First-principles data

## CaGa6Se10 (calcium gallium selenide) [C2, #5]
r²SCAN+rVV10 results
CBM effective mass: 0.22 m_0

## F7IK2 [C2/c, #15]
r2SCAN results
CBM effective mass: 6.30 m_0

## BrCl5Cs2Os [I4mm, #107]
r²SCAN+rVV10 results
CBM effective mass: 4.70 m_0

## NaSrP3O9 [P-1]
r2SCAN results
CBM effective mass: 0.52 m_0

## K2Hf(OH)6 [R-3]
r²SCAN+rVV10 results
CBM effective mass: 0.48 m_0

## Rb2PbBr6 (rubidium lead bromide) [Fm-3m, #225]
r²SCAN+rVV10 results
CBM effective mass: 0.23 m_0

## AgCoScCl6 (silver cobalt scandium chloride) [P-31c, #163]
r²SCAN+U results
CBM effective mass: 44.00 m_0

## Mg2ZnO3 (magnesium zinc oxide) [Cmc21, #36]
r2SCAN results
CBM effective mass: 0.34 m_0

## Na10YbSn12 intermetallic [I-43m, #217]
r2SCAN results
CBM effective mass: 0.58 m_0

## C18H10N2S2 [Pmn21, #31]
r²SCAN+rVV10 results
CBM effective mass: 8.30 m_0

## C2H3CuN4 [P21/c, #14]
r²SCAN+rVV10 results
CBM effective mass: 3.30 m_0

## C14H4S12 [P-1, #2]
r²SCAN+rVV10 results
CBM effective mass: 3.10 m_0

## ClCsFI [R3m, #160]
r²SCAN+rVV10 results
CBM effective mass: 1.30 m_0

## garnet-type Ge3O12Sr3Y2
r2SCAN results
CBM effective mass: 0.43 m_0

## TlNiCoCl6 (thallium nickel cobalt chloride) [P312, #149]
r²SCAN+U+rVV10 results
CBM effective mass: 4.60 m_0

## KNaZnCl4 (potassium sodium zinc chloride) [P21/m, #11]
r²SCAN+rVV10 results
CBM effective mass: 0.45 m_0

## B2CdF10Xe [P21/c, #14]
r²SCAN+rVV10 results
CBM effective mass: 3.00 m_0

## SrBePaN3 (strontium beryllium protactinium nitride) [P21/m, #11]
r2SCAN results
CBM effective mass: 2.40 m_0

## RbAg2AsSe4 [I222]
r²SCAN+rVV10 results
CBM effective mass: 0.70 m_0

## K4YPu3O12 (potassium yttrium plutonium oxide) [I4/mmm, #139]
r2SCAN results
CBM effective mass: 6.00 m_0

## Cs4B9S9 [P-1]
r2SCAN results
CBM effective mass: 2.00 m_0

## C10H10N2O3 [P21]
r²SCAN+rVV10 results
CBM effective mass: 5.20 m_0

## BaCaMnTe3 (barium calcium manganese telluride) [Cmcm, #63]
r²SCAN+rVV10 results
CBM effective mass: 0.54 m_0

## K2PmTbO4 [P2/m]
r2SCAN results
CBM effective mass: 0.72 m_0

## Ag2S2SeTe [Cmc21, #36]
r²SCAN+rVV10 results
CBM effective mass: 1.10 m_0

## Ba2NpTiO6 (barium neptunium titanium oxide) [Fm-3m, #225]
r2SCAN results
CBM effective mass: 1.70 m_0

## AtBr3K4 [Cmmm, #65]
r²SCAN+rVV10 results
CBM effective mass: 0.36 m_0

## Cu4Mo5O17 (copper molybdenum oxide) [P-1, #2]
r2SCAN results
CBM effective mass: 4.70 m_0

## Ti2VO5 [C2/c]
r²SCAN+U results
CBM effective mass: 1.70 m_0

## RbZnInO3 (rubidium zinc indium oxide) [P21/m, #11]
r2SCAN results
CBM effective mass: 0.37 m_0

## C6H10N4O4 [P-1]
r²SCAN+rVV10 results
CBM effective mass: 2.30 m_0

## Cr2W3O12 (chromium tungsten oxide) [R-3, #148]
r²SCAN+U results
CBM effective mass: 18.00 m_0